DFT results

orthorhombic Sn$_{3}$ZnO$_{4}$ (Pmm2), -2.25% biaxial (001) strain at constant perpendicular cell length by HSE06@PBE → theoretical smallest direct gap 2.083 eV
cubic trimagnesium diphosphide (Pn$\bar{3}$m), (111) in-plane biaxial strain of +0.75% by HSE06@PBE → theoretical smallest direct gap 1.855 eV [lab value: unstrained Mg3P2 (Ia-3): band gap = 1.6 eV (approximate value)]